{"formula": "Ti2Si3C5", "sg": "#156", "xc": "DFT (r2SCAN)", "ΔHf [eV/atom]": -0.30}